Computed values

Task: estimate the r²SCAN result for monoclinic AlGa5Cs4 in C2.
Answer: mean Bader charge (Cs) 0.70 e, mean Bader charge (Ga) -0.74 e and mean Bader charge (Al) 0.91 e

Task: estimate the r2SCAN+U result for BaCu4TiO(PO4)4 in P4212.
Answer: mean Bader charge (Ba) 1.74 e, mean Bader charge (Cu) 1.30 e, mean Bader charge (Ti) 2.37 e, mean Bader charge (P) 3.88 e and mean Bader charge (O) -1.46 e

Q: What does r²SCAN give for tetragonal AgIrYCa in P4mm?
A: The mean Bader charge (Ca) is 1.33 e, the mean Bader charge (Y) is 1.63 e, the mean Bader charge (Ir) is -1.88 e and the mean Bader charge (Ag) is -1.08 e.

Q: What does r²SCAN give for cubic PdNi4Hf in F-43m?
A: The mean Bader charge (Hf) is 1.79 e, the mean Bader charge (Ni) is -0.30 e and the mean Bader charge (Pd) is -0.58 e.

Task: estimate the r²SCAN result for monoclinic HfCe2Ca3N6 in C2/m.
Answer: mean Bader charge (Ca) 1.45 e, mean Bader charge (Ce) 1.98 e, mean Bader charge (Hf) 2.35 e and mean Bader charge (N) -1.78 e

Task: estimate the r²SCAN result for monoclinic AuCoSe2 in P21/m.
Answer: mean Bader charge (Co) 0.61 e, mean Bader charge (Au) 0.04 e and mean Bader charge (Se) -0.32 e

Q: What does r2SCAN+rVV10 give for C8H3BrO4Zn in P21/c?
A: The mean Bader charge (Zn) is 1.42 e, the mean Bader charge (H) is 0.09 e, the mean Bader charge (C) is 0.43 e, the mean Bader charge (O) is -1.26 e and the mean Bader charge (Br) is -0.04 e.

Task: estimate the r²SCAN result for rhombohedral AuCu6Pd12 in R-3.
Answer: mean Bader charge (Pd) -0.12 e, mean Bader charge (Cu) 0.26 e and mean Bader charge (Au) -0.17 e

Q: What does r²SCAN give for orthorhombic ScSeO3Br in Pnma?
A: The mean Bader charge (Sc) is 2.13 e, the mean Bader charge (Se) is 2.13 e, the mean Bader charge (Br) is -0.69 e and the mean Bader charge (O) is -1.19 e.

Q: What does r²SCAN give for tetragonal Ga5MoSc2 in I4mm?
A: The mean Bader charge (Sc) is 1.43 e, the mean Bader charge (Mo) is -0.05 e and the mean Bader charge (Ga) is -0.56 e.

Q: What does r²SCAN give for tetragonal AlPdY2 in P4/mmm?
A: The mean Bader charge (Y) is 1.52 e, the mean Bader charge (Pd) is -1.73 e and the mean Bader charge (Al) is -1.30 e.

Q: What does r²SCAN give for tetragonal Co2MgLa2 in P4/mbm?
A: The mean Bader charge (La) is 1.10 e, the mean Bader charge (Mg) is 0.50 e and the mean Bader charge (Co) is -1.35 e.

Task: estimate the r²SCAN result for monoclinic CuP2 in P21/c.
Answer: mean Bader charge (Cu) 0.30 e and mean Bader charge (P) -0.15 e

Task: estimate the r²SCAN result for monoclinic Cu9Ni3La in C2/m.
Answer: mean Bader charge (La) 1.53 e, mean Bader charge (Ni) -0.25 e and mean Bader charge (Cu) -0.09 e

Task: estimate the r²SCAN result for tetragonal Cu2PtPd6 in P42/mnm.
Answer: mean Bader charge (Pd) -0.06 e, mean Bader charge (Pt) -0.31 e and mean Bader charge (Cu) 0.33 e

Q: What does r²SCAN give for rhombohedral Fe8Mn4GeSi3 in R-3m?
A: The mean Bader charge (Mn) is 0.53 e, the mean Bader charge (Fe) is -0.23 e, the mean Bader charge (Ge) is -0.22 e and the mean Bader charge (Si) is -0.02 e.

Q: What does r²SCAN give for orthorhombic ZnFe6V5 in Immm?
A: The mean Bader charge (V) is 0.81 e, the mean Bader charge (Fe) is -0.64 e and the mean Bader charge (Zn) is -0.24 e.

Q: What does r²SCAN give for Ni2GeS3 in Cc?
A: The mean Bader charge (Ni) is 0.50 e, the mean Bader charge (Ge) is 1.15 e and the mean Bader charge (S) is -0.72 e.

Q: What does r²SCAN give for tetragonal AlZnCa4 in P4/mmm?
A: The mean Bader charge (Ca) is 1.14 e, the mean Bader charge (Zn) is -2.42 e and the mean Bader charge (Al) is -2.14 e.

Task: estimate the r2SCAN+rVV10 result for orthorhombic SnZnBa2Te5 in Cmc21.
Answer: mean Bader charge (Ba) 1.40 e, mean Bader charge (Zn) 0.52 e, mean Bader charge (Sn) 0.76 e and mean Bader charge (Te) -0.81 e

Task: estimate the r2SCAN+rVV10 result for Rb7O2Cl3 in I4/mmm.
Answer: mean Bader charge (Rb) 0.81 e, mean Bader charge (O) -1.51 e and mean Bader charge (Cl) -0.87 e

Task: estimate the r²SCAN result for monoclinic InAu2Pd2 in C2/m.
Answer: mean Bader charge (Pd) -0.16 e, mean Bader charge (Au) -0.30 e and mean Bader charge (In) 0.92 e

Q: What does r²SCAN give for MnNiRhGa in F-43m?
A: The mean Bader charge (Mn) is 0.76 e, the mean Bader charge (Ni) is -0.24 e, the mean Bader charge (Rh) is -0.92 e and the mean Bader charge (Ga) is 0.40 e.

Task: estimate the r²SCAN result for monoclinic Pd4TiHf in C2/m.
Answer: mean Bader charge (Hf) 1.77 e, mean Bader charge (Ti) 1.52 e and mean Bader charge (Pd) -0.82 e

Task: estimate the r2SCAN+U result for orthorhombic TaCrBiO6 in Cmm2.
Answer: mean Bader charge (Bi) 2.33 e, mean Bader charge (Cr) 1.94 e, mean Bader charge (Ta) 3.01 e and mean Bader charge (O) -1.21 e

Q: What does r²SCAN give for hexagonal Zn2Ag3Sc in P63/mmc?
A: The mean Bader charge (Sc) is 1.59 e, the mean Bader charge (Ag) is -0.47 e and the mean Bader charge (Zn) is -0.09 e.

Task: estimate the r²SCAN result for fluorite-type UN2.
Answer: mean Bader charge (U) 2.60 e and mean Bader charge (N) -1.30 e

Q: What does r²SCAN give for rhombohedral ZnFe2C in R3m?
A: The mean Bader charge (Fe) is 0.57 e, the mean Bader charge (Zn) is 0.00 e and the mean Bader charge (C) is -1.14 e.

Q: What does r²SCAN give for hexagonal SnPd6Ca in P-6m2?
A: The mean Bader charge (Ca) is 1.32 e, the mean Bader charge (Pd) is -0.35 e and the mean Bader charge (Sn) is 0.80 e.

Task: estimate the r²SCAN result for orthorhombic Ga4Au4Ca3 in Immm.
Answer: mean Bader charge (Ca) 1.42 e, mean Bader charge (Au) -1.28 e and mean Bader charge (Ga) 0.21 e

Task: estimate the r2SCAN+U+rVV10 result for CsZnFe2Cl8 in C2/m.
Answer: mean Bader charge (Cs) 0.90 e, mean Bader charge (Zn) 1.24 e, mean Bader charge (Fe) 1.49 e and mean Bader charge (Cl) -0.64 e

Task: estimate the r2SCAN+U+rVV10 result for monoclinic MoTl2CsBr6 in P21/c.
Answer: mean Bader charge (Cs) 0.85 e, mean Bader charge (Tl) 0.68 e, mean Bader charge (Mo) 1.56 e and mean Bader charge (Br) -0.63 e